DFT results

Crystal	Space group	Functional	Remark	Result	observed
tetragonal Mn5TiN4 (manganese titanium nitride)	P4/mmm	DFT-r2SCAN	the magnetic order is undecided	magnetic moment 0.00 μB per atom	-
EuIrPt	Imma	DFT-r2SCAN	-	density 15.86 g/cm³; energy above competing phases 11 meV/atom; cohesive energy 5.81 eV/atom; states at Fermi level 1.04 per eV per atom	-
monoclinic InGaSe2 (indium gallium selenide)	Pm	r2SCAN+rVV10	-	magnetic moment 0.00 μB per atom	-
Ruddlesden-Popper barium orthoplumbate	I4/mmm	r2SCANh	-	calculated least direct gap 3.10 eV; density 7.37 g/cm³; energy above competing phases -25 meV/atom	density = 7.34 g/cm³ (tetragonal)